Simulation summary

r2SCAN+rVV10 with HSE06 band edges run on monolayer WSe2 on a Mg(0001) electrode (remark: this method failed a lab check: a barrier's change between two contacts, against spectra) finished: Ec − EF at the interface = 0.635 eV, EF − Ev at the interface = 1.11 eV